compound  case  method  remark  result
bare wurtzite ZnO(10-10)  ligand transfer O* + BF3 → O-BF2* + F*, which hands F to a top Zn atom (originally bonded to 3 O), 1.34 nm² cell  HSE06-D3(BJ)//r²SCAN+rVV10  not checked against measurements  energy of adsorption before the reaction step (negative if bound) -1.85 eV; ΔE_rxn (separated reactants → product) -1.37 eV
CH3-Si(111) (every atop Si site bearing one CH3)  etch step (*Si)3Si(CH3) + H2O(g) → (*Si)2Si(CH3)(OH) + *SiH (H2O breaking the Si-Si back bond), lateral cell size: 1.15 nm²  HSE06-D3(BJ)//r²SCAN+rVV10 with a CCSD(T) cluster correction  not checked against measurements  energy change on adsorption of the intact reactant (negative if bound) -0.09 eV; ΔE (separated reactants → product) 0.83 eV